Calculated properties

formula & space group & case & theory & work function Φ [eV] & measured \\
\hline
TiSeI & P21/m & (10-2) surface & r2SCAN+rVV10 & 4.99 & - \\
tetragonal AlTh$_2$ & I4/mcm & (112) surface & r2SCAN+rVV10 & 3.37 & - \\
DyPt2In & P63/mmc & (10-12) surface & r²SCAN & 3.82 & - \\
orthorhombic Ga$_2$Sc$_5$Sb & Cmcm & (011) surface & r2SCAN+rVV10 & 3.46 & - \\
HfMoP & P-62m & (10-10) surface & r²SCAN & 3.89 & - \\
orthorhombic Zn$_2$IrCe & Cmcm & (131) surface & r²SCAN & 3.35 & - \\
trigonal ZnRhTi & P$\bar{3}$m1 & (10$\bar{1}$0) surface & r²SCAN & 4.49 & - \\
Mg2BiN & P63/mmc & (10-10) surface & r²SCAN & 3.84 & - \\
cubic Ga$_4$Mn & Im$\bar{3}$m & (321) surface & r²SCAN & 4.31 & - \\
orthorhombic Al$_5$V$_2$Ge$_5$ & Cmcm & (010) surface & GGA-PBEsol & 4.46 & - \\
AlB2-type Al$_2$Th & - & (11$\bar{2}$2) surface & LDA & 4.02 & - \\
Mo3Re2C & P4132 & (100) surface & r²SCAN & 4.39 & - \\
Ti2NbMo2 & R-3m & (10-17) surface & r²SCAN & 3.59 & - \\
tetragonal Ag$_4$Cu$_3$ & I4/mmm & (001) surface & RPBE & 4.04 & - \\
Ag3AuCd & P21/m & (10-1) surface & r²SCAN & 4.17 & - \\
Ti3Ni4Ga2 & P-3m1 & (01-13) surface, no spin & r²SCAN & 4.49 & - \\
cubic Pd$_3$EuB & Pm$\bar{3}$m & (211) surface & r2SCAN+rVV10 & 3.66 & - \\
orthorhombic NiMg$_5$Nd & Cmcm & (001) surface, without spin polarization & GGA-PBEsol & 3.43 & - \\
fluorite-type CoSi$_2$ & Fm$\bar{3}$m & (110) surface, without spin polarization & r²SCAN & 5.01 & CoSi2 (Fm-3m): work function 4.4 eV \\
CaLaAl & P63/mmc & (0001) surface & r²SCAN & 2.62 & - \\
orthorhombic Fe$_2$GdSiC & Cmcm & (112) surface & r²SCAN & 3.89 & - \\
Ca2Pt8P & Amm2 & (140) surface & r²SCAN & 4.62 & - \\
rhombohedral Cr$_7$Nb$_6$ & R$\bar{3}$m & (01$\bar{1}$2) surface, without spin polarization & GGA-PBEsol & 4.38 & - \\
Fe2Co5Be & Pbam & (201) surface & r²SCAN & 4.79 & - \\
orthorhombic PtTi$_2$N & Cmcm & (150) surface & r²SCAN & 3.83 & - \\
tetragonal GaPdZr$_4$ & I422 & (332) surface & r²SCAN & 3.94 & - \\
orthorhombic In$_2$SbTe$_3$ & Immm & (001) surface & RPBE & 4.27 & - \\
trigonal IrPrCl & P$\bar{3}$m1 & (0001) surface & r2SCAN+rVV10 & 4.54 & - \\
MnPd4Al3 & R-3m & (11-20) surface & r²SCAN & 4.72 & - \\
tetragonal ZrSiTe & P4/nmm & (001) surface & r2SCAN+rVV10 & 4.90 & - \\
Mg5NbRh6 & P-3m1 & (10-12) surface & r²SCAN & 3.83 & - \\
tetragonal Ni$_2$La$_3$B$_2$N$_3$ & I4/mmm & (114) surface, without spin polarization & r²SCAN & 2.19 & - \\